Simulation summary

[r2SCAN] lanthanum tantalate (LaTaO4) (space group No. 15), (0 1 0) surface plane, terminated by 2 O, with La beneath, from the bulk band edges: conduction band minimum below the vacuum level = 2.53 eV
[HSE06] Ca1 Co2 F6 (10-10) (space group No. 162), CoF2-terminated, with CaF2 beneath, from the bulk band edges: conduction band minimum below the vacuum level = 1.57 eV
[r2SCAN+rVV10] AgCuZrTe3 (space group C2/m), (100) surface, ending in Cu over Te, from the bulk band edges: conduction band minimum below the vacuum level = 4.42 eV
[HSE06] Al2 Ga1 N3 (1 1 1) (space group No. 8), Ga2AlN3-terminated, with Al3N3 beneath, from the bulk band edges: conduction band minimum below the vacuum level = 1.86 eV
[r2SCAN+rVV10] P2 S7 U1 (1 1 3) (space group No. 70), terminated by a half layer of S, with S, a half layer of S and PS beneath, from the bulk band edges: conduction band minimum below the vacuum level = 5.67 eV
[r2SCAN+rVV10] HgCdS2 (space group Pmn21), (100) surface, ending in HgCdS2 over HgCdS2, from the bulk band edges: conduction band minimum below the vacuum level = 5.16 eV
[r2SCAN] Cu3 S1 Te3 V1 (11-20) (space group No. 160), terminated by Te (out of CuTe), with Cu (out of CuTe) and CuVTeS beneath, from the bulk band edges: conduction band minimum below the vacuum level = 3.80 eV
[r2SCAN+rVV10] anti-K2NiF4-type Ba4Sb2O (0 0 1), Ba-terminated, with Sb beneath, from the bulk band edges: conduction band minimum below the vacuum level = 2.67 eV
[HSE06] La1 O12 Y7 (0 1 1) (space group No. 24), O-terminated, with YO beneath, from the bulk band edges: conduction band minimum below the vacuum level = 0.22 eV
[HSE06] F6 Ni1 Sn1 (01-12) (space group No. 148), terminated by a half layer of F, with 2 F and NiSn beneath, from the bulk band edges: conduction band minimum below the vacuum level = 5.10 eV
[r2SCAN] Cu2 Ge1 S4 Sr1 (01-12) (space group No. 154), S-terminated, with CuS beneath, from the bulk band edges: conduction band minimum below the vacuum level = 3.66 eV
[r2SCAN+rVV10] ordered CdTe0.75Se0.25 (1 1 0) (space group No. 215), Cd2TeSe-terminated, with Cd beneath, from the bulk band edges: conduction band minimum below the vacuum level = 4.55 eV
[r2SCAN+U] thortveitite-type manganese pyroarsenate (0 0 1), terminated by a half layer of Mn, with 2 O beneath, from the bulk band edges: conduction band minimum below the vacuum level = 4.06 eV
[r2SCAN] scheelite-type sodium perrhenate (1 1 2), O-terminated, with O, O and O beneath, from the bulk band edges: conduction band minimum below the vacuum level = 4.30 eV
[HSE06] neodymium oxyhydride (NdHO) (space group No. 129), (1 0 0) surface plane, HO-terminated, with 2 Nd beneath, from the bulk band edges (remark: 4f levels left out): conduction band minimum below the vacuum level = 1.67 eV
[r2SCAN] Ca7NbSi2N9 (space group P21/m), (010) surface, ending in half a plane of Ca over Ca, half a plane of Ca and 2 N, from the bulk band edges (remark: The ionisation energy lies outside the usual range, so it may be wrong): conduction band minimum below the vacuum level = -0.80 eV
[r2SCAN] Ba4ZrO6 (space group R-3c), (10-11) surface, ending in Ba over O, from the bulk band edges: conduction band minimum below the vacuum level = 0.39 eV
[HSE06] ordered Hg0.5Cd0.5O (11-20) (space group No. 166), HgCdO2-terminated, with HgCdO2 beneath, from the bulk band edges: conduction band minimum below the vacuum level = 4.05 eV
[r2SCAN+U] Ba1 Ni1 O2 (0 1 0) (space group No. 63), Ba-terminated, with 2 O beneath, from the bulk band edges: conduction band minimum below the vacuum level = 0.58 eV
[HSE06] Bi1 Mg1 O5 V1 (1 0 -2) (space group No. 14), O-terminated, with BiO, O, V, Mg and O beneath, from the bulk band edges: conduction band minimum below the vacuum level = 3.44 eV
[HSE06] As1 Cu1 Ga2 Te2 (1 1 6) (space group No. 119), As1 Cu1 Ga2 Te2-terminated, with As1 Cu1 Ga2 Te2 beneath, from the bulk band edges: conduction band minimum below the vacuum level = 4.10 eV
[r2SCAN] cesium tetrafluoroantimonate(III) (CsSbF4) (space group No. 55), (2 0 1) surface plane, terminated by a half layer of F, with F beneath, from the bulk band edges: conduction band minimum below the vacuum level = 1.74 eV
[HSE06] bismuth tungstate (Bi2WO6) (space group No. 41), (1 0 0) surface plane, terminated by a half layer of O, with O, Bi, W, Bi, O and 4 O beneath, from the bulk band edges: conduction band minimum below the vacuum level = 4.23 eV
[HSE06] Rb1 S2 Y1 (10-14) (space group No. 166), S-terminated, with RbY beneath, from the bulk band edges: conduction band minimum below the vacuum level = 2.00 eV
[HSE06] zinc orthotitanate (Zn2TiO4) (space group No. 74), (1 0 1) surface plane, terminated by a half layer of Zn, with Zn and 4 O beneath, from the bulk band edges: conduction band minimum below the vacuum level = 2.33 eV
[r2SCAN] orthorhombic potassium cyanide (1 0 0) (space group No. 59), terminated by a half layer of KCN, with KCN beneath, from the bulk band edges: conduction band minimum below the vacuum level = 0.63 eV
[HSE06] K2Co(CO3)2·4H2O (1 0 0) (space group No. 14), H-terminated, with O beneath, from the bulk band edges: conduction band minimum below the vacuum level = 0.90 eV
[HSE06] C8H8Cu2N8 (1 0 -2) (space group No. 14), terminated by N (out of CNH), with CH (out of CNH) and H beneath, from the bulk band edges: conduction band minimum below the vacuum level = 2.74 eV
[r2SCAN+U] NaGe2VO6 (space group C2/c), (100) surface, ending in half a plane of NaV over O, from the bulk band edges: conduction band minimum below the vacuum level = 2.09 eV
[r2SCAN+rVV10] ordered SrSe0.5S0.5 (1 1 0) (space group No. 123), Sr2SeS-terminated, with Sr2SeS beneath, from the bulk band edges: conduction band minimum below the vacuum level = 2.14 eV
[HSE06] F6 Pd1 Sr1 Zn1 (11-20) (space group No. 149), F-terminated, with F and F beneath, from the bulk band edges: conduction band minimum below the vacuum level = 4.35 eV
[r2SCAN] calcium ferrite-type MgAl2O4 (space group Pnma), (001) surface, ending in O over O and Mg, from the bulk band edges: conduction band minimum below the vacuum level = 1.44 eV